Calculated properties

- monoclinic AgAl3 in No. 11: DFT (r2SCAN) cell parameter a 5.625 angstrom, b lattice parameter 2.901 angstrom, c 8.402 angstrom, mass density 4.823 g/cm3, average nearest-neighbor distance 2.781 angstrom, β (conventional cell) 108.5 degrees